First-principles data

Crystal & Symmetry & System & Method & Remark & Surface formation energy [J/m^2] \\
\hline
tetragonal Cu2ErSi2(100) slab & I4/mmm & 5.9-Å-thick slab & hybrid DFT (HSE06) & doubtful: it includes the strain energy of another functional's geometry & 0.83 \\
orthorhombic In4Au3Sb2(010) slab & Immm & 4.7-Å-thick slab & hybrid DFT (HSE06) & doubtful: it includes the strain energy of another functional's geometry & 0.44 \\
CrRh2 & P63/mmc & (0001) surface, 19.1 Å film & DFT (PBEsol) & - & 1.69 \\
tetragonal BiAg5Mg4(110) slab & P4/mmm & 4.8-Å-thick slab & DFT-LDA & doubtful: it includes the strain energy of another functional's geometry & 1.00 \\
NiTe & I4/m & (100) surface, 9.0 Å film & DFT (PBEsol) & - & 0.73 \\
Ag6Al & R-3 & (0001) surface, 7.0 Å film & PET-OMat-S (machine-learned potential) & - & 0.77 \\
tetragonal AuNiPd2(110) slab & P4/mmm & 7.9-Å-thick slab & DFT (r2SCAN) & - & 1.57 \\
rhombohedral Mo2W2Ta(0001) slab & R-3m & 13.7-Å-thick slab & PET-OMAD-S (machine-learned potential) & - & 3.14 \\
tetragonal InLaMgSr(110) slab & P4mm & 11.1-Å-thick slab & DFT (r2SCAN) & - & 0.65 \\
monoclinic Y6Mg2C(001) slab & C2/m & 11.4-Å-thick slab & DFT (PBEsol) & - & 1.01 \\
hexagonal ScLuLa2O6(11-20) slab & P-6m2 & 5.6-Å-thick slab & SevenNet-0 (machine-learned potential) & - & 0.95 \\
monoclinic Fe4Mn3(110) slab & C2/m & 7.6-Å-thick slab & DFT-LDA & doubtful: it includes the strain energy of another functional's geometry & 3.46 \\
trigonal GaBaGeH(11-20) slab & P3m1 & 4.3-Å-thick slab & DFT (r2SCAN) & - & 0.73 \\
GeO2 & Pnma & (100) surface, 9.7 Å film & hybrid DFT (HSE06) & - & 1.49 \\
trigonal GaInTe(11-20) slab & P3m1 & 8.3-Å-thick slab & DFT (r2SCAN) & - & 0.30 \\
tetragonal Ag3SiTe4(100) slab & I-42m & 9.2-Å-thick slab & DFT (PBEsol) & doubtful: the cells may differ in a second way, such as a distortion that only some of them made, so their differences needn't come from the stated change & 0.36 \\